{"compound": "bare W(110)", "system": "reaction MoOCl4 → MoOCl3* + Cl* at a full inhibitor layer of butanal (bound by butanal → C4H7O* + ½ H2; 4.0 per nm²), less one molecule per cell,, 1.48 nm² cell, gas at 10 Pa", "method": "transition-state theory on r²SCAN+rVV10", "remark": "not checked against measurements; from a constrained structure, not a true saddle; the inhibitors move aside, over an unknown barrier; with estimated vibrations", "Arrhenius activation energy of the reaction from the adsorbed state (400 °C) [eV]": 0.10, "log10 of the prefactor of the reaction from the adsorbed state in s⁻¹ (400 °C)": 13.2, "log10 of the rate constant of the reaction from the adsorbed state in s⁻¹ (400 °C)": 12.4, "log10 of the reverse rate constant in s⁻¹ (400 °C)": 10.7, "log10 of the forward rate per site in s⁻¹, ignoring the reverse reaction (400 °C)": 4.1}